orthorhombic AlAu$_{2}$U [Pnma] / r2SCAN meta-GGA / occupation n_6d per U atom: 2.7 / occupied U 6d band center relative to the Fermi level: -2.94 eV / occupation n_5f per U atom: 3.0 / occupied U 5f band center relative to the Fermi level: -0.53 eV / occupation n_5d per Au atom: 9.5 / occupied Au 5d band center relative to the Fermi level: -5.25 eV
triclinic C$_{16}$H$_{28}$Cl$_{2}$N$_{4}$PdS$_{2}$ [P-1] / r2SCAN+rVV10 / occupation n_2p per N atom: 3.1 / VBM-referenced center of mass of the occupied N 2p partial DOS: -5.94 eV / occupation n_1s per H atom: 0.7 / VBM-referenced center of mass of the occupied H 1s partial DOS: -5.70 eV / occupation n_4d per Pd atom: 8.8 / VBM-referenced center of mass of the occupied Pd 4d partial DOS: -1.62 eV
hexagonal ordered W$_{0.25}$Mo$_{0.75}$TeS [P-6m2] / r2SCAN+rVV10 / occupation n_5p per Te atom: 4.0 / occupied Te 5p band center relative to the Fermi level: -3.33 eV / occupation n_3p per S atom: 4.3 / occupied S 3p band center relative to the Fermi level: -4.52 eV
orthorhombic ordered KLi$_{2}$As$_{0.5}$P$_{0.5}$ [Pmm2] / r2SCAN meta-GGA / occupation n_3p per P atom: 4.9 / VBM-referenced center of mass of the occupied P 3p partial DOS: -1.26 eV
orthorhombic B$_{4}$MoU [Cmmm] / r2SCAN meta-GGA / occupation n_6d per U atom: 2.7 / occupied U 6d band center relative to the Fermi level: -4.12 eV / occupation n_5f per U atom: 2.8 / occupied U 5f band center relative to the Fermi level: -1.12 eV / occupation n_4d per Mo atom: 4.9 / occupied Mo 4d band center relative to the Fermi level: -3.16 eV
tetragonal Co$_{4}$Ga$_{5}$Ti [P4/mmm] / r2SCAN meta-GGA / occupation n_3d per Ti atom: 3.0 / occupied Ti 3d band center relative to the Fermi level: -1.46 eV / occupation n_3d per Co atom: 8.0 / occupied Co 3d band center relative to the Fermi level: -1.79 eV / occupation n_4s per Ga atom: 1.0 / occupied Ga 4s band center relative to the Fermi level: -7.59 eV
orthorhombic BaO$_{6}$Si$_{2}$Sn [Cmcm] / r2SCAN meta-GGA / occupation n_3p per Si atom: 0.9 / VBM-referenced center of mass of the occupied Si 3p partial DOS: -5.62 eV / occupation n_2p per O atom: 5.2 / VBM-referenced center of mass of the occupied O 2p partial DOS: -3.69 eV
tetragonal AuBiPd$_{6}$ [P4/mmm] / r2SCAN meta-GGA / occupation n_6p per Bi atom: 2.9 / occupied Bi 6p band center relative to the Fermi level: -4.53 eV
monoclinic Al$_{2}$La$_{2}$Pd [C2/m] / r2SCAN meta-GGA / occupation n_5d per La atom: 2.3 / occupied La 5d band center relative to the Fermi level: -1.68 eV / occupation n_4f per La atom: 0.1 / occupied La 4f band center relative to the Fermi level: -1.26 eV / occupation n_4d per Pd atom: 9.3 / occupied Pd 4d band center relative to the Fermi level: -3.41 eV
trigonal ordered Cs$_{0.5}$K$_{1.5}$NaSb [P3m1] / r2SCAN+rVV10 / occupation n_5p per Sb atom: 4.7 / VBM-referenced center of mass of the occupied Sb 5p partial DOS: -0.50 eV
hexagonal Co$_{3}$F$_{12}$Na$_{5}$ [P-62m] / r2SCAN+U / occupation n_3d per Co atom: 7.0 / occupied Co 3d band center relative to the Fermi level: -3.59 eV / occupation n_2p per F atom: 5.7 / occupied F 2p band center relative to the Fermi level: -3.82 eV
orthorhombic As$_{2}$Ca$_{5}$Ge$_{2}$ [Cmce] / r2SCAN+rVV10 / occupation n_4p per As atom: 4.9 / VBM-referenced center of mass of the occupied As 4p partial DOS: -1.63 eV
Y2WO3(SeO3)3 [P-1] / r2SCAN meta-GGA / occupation n_2p per O atom: 4.9 / VBM-referenced center of mass of the occupied O 2p partial DOS: -2.70 eV
rhombohedral PTe$_{2}$Ti$_{2}$ [R-3m] / r2SCAN+rVV10 / occupation n_3d per Ti atom: 2.9 / occupied Ti 3d band center relative to the Fermi level: -2.41 eV / occupation n_3p per P atom: 3.9 / occupied P 3p band center relative to the Fermi level: -4.01 eV / occupation n_5s per Te atom: 1.8 / occupied Te 5s band center relative to the Fermi level: -11.10 eV
orthorhombic Al$_{2}$CuGd [Cmmm] / r2SCAN meta-GGA / occupation n_3p per Al atom: 2.4 / occupied Al 3p band center relative to the Fermi level: -2.64 eV
orthorhombic Ag$_{2}$MnS$_{4}$Sn [Pmn2$_{1}$] / r2SCAN meta-GGA / occupation n_5p per Sn atom: 1.9 / occupation n_3p per S atom: 4.9 / VBM-referenced center of mass of the occupied S 3p partial DOS: -3.10 eV